Computed values

According to r²SCAN+rVV10, CuAlTeSe (Cc) has a maximum acousto-optic figure of merit M_2 for longitudinal waves of 10.13 10⁻¹⁵ s³/kg, a maximum Brillouin figure of merit n⁷p²/(ρv) of 177 10⁻⁹ m² s/kg, a mean refractive index change per unit pressure of -1.44 10⁻³ per GPa and a stress-optical constant C_max of 36.61 per TPa.